According to r2SCAN+rVV10, AlPO₄ in P1̄ has a shear modulus of elasticity of 25 GPa and a Young's modulus E of 58 GPa. Experiment gives AlPO4 (α-quartz type, P3121) a shear modulus of 33.02 GPa (298 K, Hill average from single-crystal constants, ultrasonic pulse).